Compound & System & Method & Remark & Result \\
\hline
In-doped ZnO (P63mc, 6.25% of Zn sites substituted, 2.6×10²¹ cm⁻³) & non-SOC calculation, ordered array of neutral impurities, host at its undoped r2SCAN lattice constants & LAK on r2SCAN geometries & the same calculation in HSE06 missed its lab check; the Fermi level is uncertain & Fermi level relative to the valence band maximum 2.849 eV; blue shift of the absorption edge 1.612 eV \\
SiGe (F-43m) with P on 3.12% of the Ge sites (7.3×10²⁰ cm⁻³) & ordered alloy, periodic array of neutral dopants, at the undoped r2SCAN lattice, no spin-orbit coupling & LAK on r2SCAN geometries & the same calculation in HSE06 missed its lab check & Fermi level relative to the valence band maximum 1.307 eV; electron Drude effective mass 0.398 mₑ; plasma energy E$_{p}$ without background dielectric screening 1.59 eV \\
beta-Ga$_{2}$O$_{3}$ (C2/m) containing 3.2×10²¹ bromine atoms per cubic centimeter in place of 5.56% of its oxygen atoms & periodic array of neutral dopants, site beside 3 Ga (1 of them tetrahedral), at the undoped r2SCAN lattice, no spin-orbit coupling & TASK on r2SCAN geometries & the same calculation in HSE06 missed its lab check; forms that distort the whole host were lower & Fermi level relative to the valence band maximum 5.276 eV; blue shift of the absorption edge 1.224 eV \\
SnO$_{2}$ (tetragonal, P42/mnm) with 6.25% As occupancy of the Sn site (1.7×10²¹ cm⁻³) & non-SOC calculation, ordered array of neutral impurities, host at its undoped r2SCAN lattice constants & r2SCAN & the same calculation in HSE06 missed its lab check; the Fermi level is uncertain & Fermi level relative to the valence band maximum 2.683 eV; blue shift of the absorption edge 1.133 eV \\
Ia-3 phase of In$_{2}$O$_{3}$ in which molybdenum substitutes for 6.25% of the indium atoms (1.9×10²¹ dopants per cm³) & periodic neutral impurity centers of point group -3, first coordination shell of 6 O, pristine r2SCAN lattice vectors, non-SOC calculation & r2SCAN & the same calculation in HSE06 missed its lab check; another form is close in energy, and other methods may prefer it; dopant states pin the Fermi level, so the carrier count is an estimate & Fermi level relative to the valence band maximum 2.375 eV; blue shift of the absorption edge 0.715 eV \\
heavily doped InGaZnO$_{4}$ (R3m) in which 1.4×10²¹ silicon atoms per cm³ replace 11.1% of the gallium atoms & Ga/Zn layer-ordered crystal, periodic neutral dopants, pristine r2SCAN cell, no SOC & HSE06 on r2SCAN geometries & this method missed its lab check & Fermi level relative to the valence band maximum 4.223 eV; blue shift of the absorption edge 1.241 eV; electron Drude effective mass 0.447 mₑ; plasma energy E$_{p}$ without background dielectric screening 2.05 eV \\
beta-Ga$_{2}$O$_{3}$ (C2/m) containing 1.6×10²¹ hafnium atoms per cubic centimeter in place of 4.17% of its gallium atoms & charge-neutral periodic doping, site bonded to 6 oxygen atoms, cell fixed to the undoped r2SCAN lattice, dopant site symmetry m, no spin-orbit interaction & r2SCAN & the same calculation in HSE06 missed its lab check & Fermi level relative to the valence band maximum 4.397 eV; blue shift of the absorption edge 1.446 eV; electron Drude effective mass 0.490 mₑ; plasma energy E$_{p}$ without background dielectric screening 2.11 eV \\
Ge-doped GaN (P63mc, 6.25% of Ga sites substituted, 2.7×10²¹ cm⁻³) & non-SOC calculation, ordered array of neutral impurities, host at its undoped r2SCAN lattice constants & HSE06 on r2SCAN geometries & this method missed its lab check; the Fermi level is uncertain & Fermi level relative to the valence band maximum 4.774 eV; blue shift of the absorption edge 1.913 eV \\
heavily doped InGaZnO$_{4}$ (R3m) in which 1.4×10²¹ tungsten atoms per cm³ replace 11.1% of the indium atoms & layered Ga/Zn ordering, periodically repeated neutral impurities of C$_{s}$ symmetry, r2SCAN lattice of the pure host crystal, spin-orbit coupling not included & TASK on r2SCAN geometries & the same calculation in HSE06 missed its lab check; dopant states pin the Fermi level, so the carrier count is an estimate & Fermi level relative to the valence band maximum 3.188 eV; blue shift of the absorption edge 0.522 eV \\
7.6×10²⁰ cm⁻³ As-doped SiC (polytype 3C, F-43m, C-site dopant fraction 1.56%) & non-SOC calculation, ordered array of neutral impurities, host at its undoped r2SCAN lattice constants & TASK on r2SCAN geometries & the same calculation in HSE06 missed its lab check; the Fermi level is uncertain & Fermi level relative to the valence band maximum 2.298 eV \\
SnO2 (P42/mnm) with W on 2.08% of the Sn sites (5.7×10²⁰ cm⁻³) & periodic array of neutral dopants, at the undoped r2SCAN lattice, no spin-orbit coupling & TASK on r2SCAN geometries & the same calculation in HSE06 missed its lab check; dopant states pin the Fermi level, so the carrier count is an estimate & Fermi level relative to the valence band maximum 3.406 eV; blue shift of the absorption edge 0.863 eV; electron Drude effective mass 0.353 mₑ; plasma energy E$_{p}$ without background dielectric screening 1.33 eV \\
heavily doped InGaZnO$_{4}$ (R3m) in which 1.4×10²¹ hafnium atoms per cm³ replace 11.1% of the zinc atoms & Ga/Zn layer-ordered crystal, periodic neutral dopants, pristine r2SCAN cell, no SOC & TASK on r2SCAN geometries & the same calculation in HSE06 missed its lab check & Fermi level relative to the valence band maximum 4.503 eV; blue shift of the absorption edge 1.837 eV; electron Drude effective mass 0.631 mₑ; plasma energy E$_{p}$ without background dielectric screening 2.44 eV \\
Hf-doped ZnO (P63mc, 2.78% of Zn sites substituted, 1.2×10²¹ cm⁻³) & non-SOC calculation, ordered array of neutral impurities, host at its undoped r2SCAN lattice constants & LAK on r2SCAN geometries & the same calculation in HSE06 missed its lab check & Fermi level relative to the valence band maximum 3.034 eV; blue shift of the absorption edge 1.781 eV; electron Drude effective mass 0.568 mₑ; plasma energy E$_{p}$ without background dielectric screening 2.39 eV \\
heavily doped InGaZnO$_{4}$ (R3m) in which 1.4×10²¹ silicon atoms per cm³ replace 11.1% of the indium atoms & Ga/Zn layer-ordered crystal, periodic neutral dopants, pristine r2SCAN cell, no SOC & HSE06 on r2SCAN geometries & this method missed its lab check & Fermi level relative to the valence band maximum 4.076 eV; blue shift of the absorption edge 1.093 eV; electron Drude effective mass 0.452 mₑ; plasma energy E$_{p}$ without background dielectric screening 2.04 eV \\
N-doped 4H-SiC (P6₃mc, 0.781% of C sites substituted, 3.8×10²⁰ cm⁻³) & r2SCAN cell dimensions of the dopant-free crystal, periodic neutral dopants, h site 4-fold coordinated by Si, local point group 3m, spin-orbit effects excluded & r2SCAN & the same calculation in HSE06 missed its lab check; another form is close in energy, and other methods may prefer it & Fermi level relative to the valence band maximum 2.789 eV; electron Drude effective mass 0.428 mₑ; plasma energy E$_{p}$ without background dielectric screening 1.10 eV \\
phosphorus-doped 4H-SiC (P6_3mc) containing 3.0×10²¹ cm⁻³ of substitutional P_Si (6.25% of that sublattice) & neutral dopants periodically arranged on quasi-cubic sites (4 C neighbors, symmetry 3m), undoped lattice constants from r2SCAN, SOC omitted & TASK on r2SCAN geometries & the same calculation in HSE06 missed its lab check; another form is close in energy, and other methods may prefer it; the Fermi level is uncertain & Fermi level relative to the valence band maximum 3.317 eV \\